Calculated properties

We ran PET-OMat-S (machine-learned potential) on WSi5C6 (space group P3m1) and found that its bulk modulus B is 213 GPa.
We ran CHGNet 0.3.0 (machine-learned potential) on RbNiBiF6 (space group P3) and found that its lowest optical phonon frequency at Γ (imaginary shown as negative) is 55.88 cm-1.